Simulation summary

Calculations on InGaSeTe [P4mm] with optB88-vdW yield a mean carrier speed at the Fermi energy of 7.855 10⁵ m/s.
Calculations on hexagonal InBiS2 [P-6m2, No. 187] (at 3 GPa) with GGA-PBE yield a mean carrier speed at the Fermi energy of 3.911 10⁵ m/s.